With r2SCAN + SOC, we obtain for Mn2Ni2IrPtAl2 in P-4m2 an orbital moments (spins along a, Pt) of 0.036 μB and an orbital moments (spins along a, Al) of -0.004 μB. With r2SCAN meta-GGA, we obtain for recoil-free γ-ray resonance absorption by gold-197 in KAuS2O8 in C2/c a quadrupole splitting (Au) of 0.57 mm/s, a field gradient Vzz (Au) of 5.27 ×10²¹ V/m² and a field gradient's asymmetry (Au) of 0.33. With r2SCAN meta-GGA, we obtain for Ir3MnV2 in Cmmm a quadrupole coupling size (Mn) of 2.29 MHz and a highest NQR line (Mn) of 0.677 MHz. With r2SCAN+rVV10 with HSE06 band edges, we obtain for a Mn dopant on a Ge site (Mn_Ge) in Tl2GeSe3 in P-1 (optimal growth conditions for forming the defect) a formation energy with Fermi level at valence band top (charge +3) of 1.36 eV, a formation energy with Fermi level at valence band top (charge +1) of 0.94 eV and a formation energy with Fermi level at valence band top (charge 0) of 1.12 eV. Calculations on In5Zn in P-6m2 with r2SCAN meta-GGA yield an energy above hull of 85 meV/atom. With r2SCAN meta-GGA, we obtain for GaAgLa6 in I4/mmm a cohesive energy of 3.91 eV/atom, a states at Fermi level of 0.82 per eV per atom, an unenhanced Sommerfeld coefficient of 15.36 mJ/(mol K²) and a density of 6.34 g/cm³. With DD-RSH-CAM, we obtain for Eu on Pt's site in Ta2Pt3Se8 in Pbam (site 2a at 0 0 0) a transition level above valence band (+1/0) of 1.00 eV and a transition level below conduction band (+1/0) of 0.19 eV. With r2SCAN + SOC, we obtain for V5MnRu2 in I4/mmm a magnetic anisotropy constant of -0.13 MJ/m³ and a magnetic anisotropy energy of -0.014 meV per magnetic atom. With r2SCAN meta-GGA, we obtain for Ag3Ge5P6 in I-43m (at a temperature of 300 K) a four phonon percent of heat carrying phonons scattering of 24 and a tunnelling percent of conductivity of 43. Calculations on recoil-free γ-ray resonance absorption by gold-197 in ZnAuTa4C2 in P-6m2 with r2SCAN meta-GGA yield a quadrupole splitting (Au) of -4.40 mm/s, a field gradient Vzz (Au) of -41.5 ×10²¹ V/m² and a field gradient's asymmetry (Au) of 0.00. With r2SCAN with HSE06 band edges, we obtain for Cu on Y's site in delafossite YCuO2 in R-3m (in the growth that favours it most) a formation energy with Fermi level in mid gap of 0.76 eV. Calculations on IrNi5 in Cmmm with r2SCAN + SOC yield an orbital moments (spins along b, Ir) of 0.142 μB and an orbital moments (spins along a, Ir) of 0.151 μB.